Calculated properties

With r2SCAN, we obtain for As1 Co2 Mg1 P1 (Fmm2) (I4mm-type ordering) a lattice parameter along the a axis of 5.372 Å, a cell length b of 5.373 Å, a lattice parameter c of 9.423 Å, a density of 6.058 g/cc and a mean nearest-neighbour distance of 2.345 Å.

With HSE06+D3, we obtain for BiNSe2F6 (Cmmm) (remark: doubtful: two programs disagree under rev-vdW-DF2) a lattice parameter along the a axis of 7.714 Å and a cell length b of 8.127 Å.